| Compound | Symmetry | Case | Theory | Remark | Highest zone-center phonon frequency [cm⁻¹] |
|---|---|---|---|---|---|
| NbMo6 | R-3m | - | PET-OMat-S (machine-learned potential) | without LO-TO splitting | 236 |
| NbRuSi | P-6m2 | - | rev-vdW-DF2 | without LO-TO splitting | 360 |
| Li2Nb2Se3S | P3m1 | +3% uniaxial strain along [11-20], other dimensions held | r²SCAN | without LO-TO splitting | 403 |
| Ba2CdB2O6 | C2/m | - | r²SCAN | without LO-TO splitting | 1229 |